formula & symmetry & case & method & remark & result \\
\hline
zinc-blende GaAs & F-43m & N on As's site next to interstitial H, net spin 0 μB at charge +1 and 1 μB at charge 0 & DD-r2SCAN + one-dimensional multiphonon theory with HSE06 coupling & from an extrapolated curve; such values missed their lab check badly, and real capture can be far faster & direct NMP electron capture cross section, 300 K, charge state +1 5.1e-13 cm²; direct NMP hole capture cross section, 300 K, charge state 0 1.5e-17 cm² \\
ordered Hf$_{0.5}$Zr$_{0.5}$O$_{2}$ & Pc & H$_{i}$–Mg$_{Hf}$, net spin 1 μB at charge 0 and 0 μB at charge -1, in a metastable form at charge -1 & HISS + one-dimensional multiphonon theory with HSE06 coupling & one charge is never the lowest (negative U); the host also self-traps holes; near or past the s-wave limit, so it only shows fast capture; such values missed their lab check badly, and real capture can be far faster & direct NMP hole capture cross section, 300 K, charge state -1 4.9e-13 cm² \\
c-boron nitride & - & V$_{B}$ center, net spin 3 μB at charge 0 and 2 μB at charge -1 & DD-r2SCAN + one-dimensional multiphonon theory with HSE06 coupling & from an extrapolated curve; other routes probably dominate; such values missed their lab check badly, and real capture can be far faster & direct NMP hole capture cross section, 300 K, charge state -1 1.4e-21 cm² \\
4H-carborundum & - & V$_{Si}$–Ga$_{Si}$, on the hexagonal site of Si and the quasi-cubic site of Si, net spin 3 μB at charge -2 and 2 μB at charge -3 & DD-r2SCAN + one-dimensional multiphonon theory with HSE06 coupling & the spin is unsure; the pair isn't bound at some charges; from an extrapolated curve; such values missed their lab check badly, and real capture can be far faster & direct NMP electron capture cross section, 300 K, charge state -2 2.1e-21 cm² \\
ceria (ceric oxide) & Fm$\bar{3}$m & Sc$_{Ce}$ center, net spin 3 μB at charge +2 and 2 μB at charge +1 & HSE06 + one-dimensional multiphonon theory & the same atoms are lower as another defect; from an extrapolated curve; other routes probably dominate; such values missed their lab check badly, and real capture can be far faster & direct NMP electron capture cross section, 300 K, charge state +2 6.9e-21 cm²; direct NMP electron capture cross section, 150 K, charge state +2 4.1e-22 cm²; direct NMP electron capture cross section, 450 K, charge state +2 7.3e-20 cm²; electron trapping coefficient at 300 K via direct multiphonon emission, trap charge state +2 prior to capture 3.9e-14 cm³/s; E$_{a}$ of the electron capture cross section around 300 K, defect initially in charge state +2 0.14 eV \\
bixbyite diindium trioxide & Ia$\bar{3}$ & Pd$_{In}$ center, on the In site with 6 O neighbours at a mean 2.18 Å, net spin 0 μB at charge +1 and 1 μB at charge 0 & r2SCAN + one-dimensional multiphonon theory with HSE06 coupling & one charge would lose its carrier to a band; the host also self-traps holes; such values missed their lab check badly, and real capture can be far faster & direct NMP hole capture cross section, 300 K, charge state 0 1e-17 cm² \\
red copper oxide & Pn$\bar{3}$m & H$_{i}$ center, net spin 1 μB at charge 0 and 0 μB at charge -1, in a metastable form at charge 0 & HSE06 + one-dimensional multiphonon theory & one vibration describes it poorly; from an extrapolated curve; other routes probably dominate; such values missed their lab check badly, and real capture can be far faster & direct NMP hole capture cross section, 300 K, charge state -1 1.1e-20 cm²; direct NMP hole capture cross section, 150 K, charge state -1 6.1e-21 cm²; direct NMP hole capture cross section, 450 K, charge state -1 2.9e-20 cm²; hole capture coefficient C$_{p}$ at 300 K by direct multiphonon capture, initial charge state -1 9.3e-14 cm³/s; local Arrhenius activation energy of the cross-section for capturing a hole at charge -1, near 300 K 0.05 eV \\
baddeleyite-type hafnium(IV) oxide & - & Si$_{Hf}$–Nb$_{Hf}$, net spin 2 μB at charge -1 and 1 μB at charge -2, in a metastable form at charge -2 & DD-r2SCAN + one-dimensional multiphonon theory with HSE06 coupling & from an extrapolated curve; such values missed their lab check badly, and real capture can be far faster & direct NMP electron capture cross section, 300 K, charge state -1 2.9e-16 cm² \\
zinc-blende GaP & F-43m & vanadium (V, which isn't a vacancy) on Ga's site, net spin 2 μB at charge 0 and 3 μB at charge -1 & r2SCAN + one-dimensional multiphonon theory with HSE06 coupling & from an extrapolated curve; other routes probably dominate; such values missed their lab check badly, and real capture can be far faster & direct NMP electron capture cross section, 300 K, charge state 0 6.2e-16 cm² \\
alpha-quartz SiO2 & P3221 & interstitial F, net spin 1 μB at charge 0 and 0 μB at charge -1 & HSE06 + one-dimensional multiphonon theory & near or past the s-wave limit, so it only shows fast capture; depends on where the coupling is taken; such values missed their lab check badly, and real capture can be far faster & direct NMP hole capture cross section, 300 K, charge state -1 2.2e-14 cm²; direct NMP hole capture cross section, 150 K, charge state -1 3.8e-14 cm²; direct NMP hole capture cross section, 450 K, charge state -1 1.9e-14 cm²; hole capture coefficient C$_{p}$ at 300 K by direct multiphonon capture, initial charge state -1 1.3e-07 cm³/s; local Arrhenius activation energy of the cross-section for capturing a hole at charge -1, near 300 K -0.02 eV \\
InGaZnO4 & P2/m & Al on Ga's site next to a vacancy of Ga, with its cations ordered, net spin 1 μB at charge 0 and 0 μB at charge -1 & HSE06 + one-dimensional multiphonon theory & one charge is never the lowest (negative U); the carrier changes its orbital on the way; such values missed their lab check badly, and real capture can be far faster & direct NMP electron capture cross section, 300 K, charge state 0 2.8e-16 cm²; direct NMP electron capture cross section, 150 K, charge state 0 2.3e-16 cm²; direct NMP electron capture cross section, 450 K, charge state 0 2.8e-16 cm²; electron trapping coefficient at 300 K via direct multiphonon emission, trap charge state 0 prior to capture 6.5e-09 cm³/s; E$_{a}$ of the electron capture cross section around 300 K, defect initially in charge state 0 0.00 eV \\
rutile tin(IV) oxide & - & N$_{O}$ center, net spin 0 μB at charge +5 and 1 μB at charge +4 & r2SCAN + one-dimensional multiphonon theory with HSE06 coupling & it has rearranged away from the named sites; the same atoms are lower as another defect; an unsure charge correction; one charge would lose its carrier to a band; the carrier changes its orbital on the way; from an extrapolated curve; other routes probably dominate; such values missed their lab check badly, and real capture can be far faster & direct NMP electron capture cross section, 300 K, charge state +5 5.5e-17 cm² \\
2H-aluminium nitride & - & Ta$_{Al}$ center, net spin 2 μB at charge 0 and 3 μB at charge -1 & HSE06 + one-dimensional multiphonon theory & the carrier changes its orbital on the way; such values missed their lab check badly, and real capture can be far faster & direct NMP electron capture cross section, 300 K, charge state 0 1.2e-15 cm²; direct NMP electron capture cross section, 150 K, charge state 0 6.8e-16 cm²; direct NMP electron capture cross section, 450 K, charge state 0 1.6e-15 cm²; electron trapping coefficient at 300 K via direct multiphonon emission, trap charge state 0 prior to capture 2.5e-08 cm³/s; E$_{a}$ of the electron capture cross section around 300 K, defect initially in charge state 0 0.02 eV \\
beta-trisilicon tetranitride & - & H$_{i}$–V$_{N}$, on the N site with 3 Si neighbours at a mean 1.73 Å, net spin 1 μB at charge +1 and 0 μB at charge 0, in a metastable form at charge 0 & DD-r2SCAN + one-dimensional multiphonon theory with HSE06 coupling & one charge is never the lowest (negative U); a lower electronic state was found; such values missed their lab check badly, and real capture can be far faster & direct NMP hole capture cross section, 300 K, charge state 0 2.9e-19 cm² \\
beta-gallium sesquioxide & C2/m & Mo$_{Ga}$ center, on the Ga site with 4 O neighbours at a mean 1.84 Å, net spin 0 μB at charge +3 and 1 μB at charge +2, in a metastable form at charge +2 & r2SCAN + one-dimensional multiphonon theory with HSE06 coupling & the host also self-traps holes; the repulsion is overstated; such values missed their lab check badly, and real capture can be far faster & direct NMP hole capture cross section, 300 K, charge state +2 8.5e-24 cm² \\
diamond-cubic germanium & Fd$\bar{3}$m & N$_{Ge}$–C$_{Ge}$, net spin 1 μB at charge -2 and 0 μB at charge -3 & DD-r2SCAN + one-dimensional multiphonon theory with HSE06 coupling & it has rearranged away from the named sites; one charge is never the lowest (negative U); depends on the cell's size; such values missed their lab check badly, and real capture can be far faster & direct NMP electron capture cross section, 300 K, charge state -2 1.2e-16 cm² \\
theta-Al2O3 & C2/m & Si on Al's site, on the Al site with 4 O neighbours at a mean 1.77 Å, net spin 0 μB at charge +1 and 1 μB at charge 0 & r2SCAN + one-dimensional multiphonon theory with HSE06 coupling & one charge is never the lowest (negative U); from an extrapolated curve; other routes probably dominate; such values missed their lab check badly, and real capture can be far faster & direct NMP electron capture cross section, 300 K, charge state +1 4.4e-20 cm² \\
sinoite (disilicon dinitride oxide) & - & Sc$_{Si}$ center, net spin 2 μB at charge +1 and 1 μB at charge 0 & HSE06 + one-dimensional multiphonon theory & from an extrapolated curve; such values missed their lab check badly, and real capture can be far faster & direct NMP hole capture cross section, 300 K, charge state 0 2.5e-16 cm²; direct NMP hole capture cross section, 150 K, charge state 0 8.2e-17 cm²; direct NMP hole capture cross section, 450 K, charge state 0 6.1e-16 cm²; hole capture coefficient C$_{p}$ at 300 K by direct multiphonon capture, initial charge state 0 1.9e-09 cm³/s; local Arrhenius activation energy of the cross-section for capturing a hole at charge 0, near 300 K 0.06 eV \\
rutile TiO2 & P42/mnm & Os on Ti's site, net spin 3 μB at charge +1 and 2 μB at charge 0 & r2SCAN + one-dimensional multiphonon theory with HSE06 coupling & depends on the cell's size; the host also self-traps holes; other routes probably dominate; such values missed their lab check badly, and real capture can be far faster & direct NMP hole capture cross section, 300 K, charge state 0 6.4e-23 cm² \\
rutile GeO2 & P42/mnm & vacancy of O, net spin 0 μB at charge +2 and 1 μB at charge +1 & r2SCAN + one-dimensional multiphonon theory with HSE06 coupling & one charge is never the lowest (negative U); other routes probably dominate; such values missed their lab check badly, and real capture can be far faster & direct NMP hole capture cross section, 300 K, charge state +1 1.1e-23 cm² \\
zincblende indium monophosphide & - & Ru$_{In}$ center, net spin 0 μB at charge +1 and 1 μB at charge 0 & HISS + one-dimensional multiphonon theory with HSE06 coupling & other routes probably dominate; such values missed their lab check badly, and real capture can be far faster & direct NMP hole capture cross section, 300 K, charge state 0 3.2e-20 cm² \\
diamond cubic elemental silicon & Fd$\bar{3}$m & O$_{i}$–In$_{Si}$, net spin 0 μB at charge +1 and 1 μB at charge 0 & HISS + one-dimensional multiphonon theory with HSE06 coupling & such values missed their lab check badly, and real capture can be far faster & direct NMP hole capture cross section, 300 K, charge state 0 1.4e-14 cm² \\
zinc-blende SiGe & F-43m & vacancy of Ge next to a vacancy of Ge, an ordered alloy, net spin 0 μB at charge 0 and 1 μB at charge -1 & DD-r2SCAN + one-dimensional multiphonon theory with HSE06 coupling & the same atoms are lower as another defect; the spin is unsure; may be a broken-symmetry spin state; from an extrapolated curve; other routes probably dominate; such values missed their lab check badly, and real capture can be far faster & direct NMP hole capture cross section, 300 K, charge state -1 3.8e-15 cm² \\
wurtzite BeO & P63mc & B on Be's site, net spin 1 μB at charge 0 and 0 μB at charge -1 & r2SCAN + one-dimensional multiphonon theory with HSE06 coupling & one charge is never the lowest (negative U); other routes probably dominate; such values missed their lab check badly, and real capture can be far faster & direct NMP hole capture cross section, 300 K, charge state -1 3.3e-22 cm² \\